formula; symmetry; functional; energy separation between the two highest valence bands [eV]
RbTbTe4; P4/nbm; r2SCAN+rVV10; 0.76
AlNSCl3; P2_1/c; r2SCAN+rVV10; 0.00
Na2LiRhH6; P-3m1; r²SCAN; 0.00
Ce(AsO4)Cl; C2/m; r²SCAN; 0.12
LiSrN; P4_2/mmc; r²SCAN; 0.29
CuAlBr3Cl; P1; r2SCAN+rVV10; 0.01
Sr4P2BrCl; P2/m; r2SCAN+rVV10; 0.00
CsAcTa2O7; P4/mmm; r²SCAN; 0.00
Tl2SnCl4F2; C2/m; r2SCAN+rVV10; 0.11
Cs2(UO2)2(SO4)3; P-42_1m; r²SCAN; 0.00
Rb3NaCr2O8; P-3m1; r²SCAN; 0.00
RbLi2Br2Cl; Cmcm; r2SCAN+rVV10; 0.00
Ra2AcSbO6; R-3; r²SCAN; 0.00
Na3Li5Br8; R-3m; r²SCAN; 0.00
K5IBr4; I4/mmm; r2SCAN+rVV10; 0.00
KInTe2; I4/mcm; r2SCAN+rVV10; 0.09
Ra2ThS4; Pbam; r2SCAN+rVV10; 0.00
ZrSnCl6; P-31c; r2SCAN+rVV10; 0.00
Ag2GeTe3; Cc; r2SCAN+rVV10; 0.02
Hg3GeTe2F6; C2/m; r2SCAN+rVV10; 0.26
RbTbP4O12; P2_1/c; r²SCAN; 0.00
CsMgScS3; Cmcm; r2SCAN+rVV10; 0.00
In2O(AsO4); P-1; r²SCAN; 0.88
Mg(OH)F; Pnma; r²SCAN; 0.00
CsBBr4; Cmcm; r2SCAN+rVV10; 0.00
C14H40N6O16; P-1; r2SCAN+rVV10; 0.02
SrIBr2; C2/m; r2SCAN+rVV10; 0.31
NaPO3; P-1; r²SCAN; 0.00
Na3Y2ScO6; C2/m; r²SCAN; 0.00
Na2GaAlO4; I-4; r²SCAN; 0.09
TiSn(BO3)2; R-3; r²SCAN; 1.38
C8H15FN6O4S; P-1; r2SCAN+rVV10; 0.01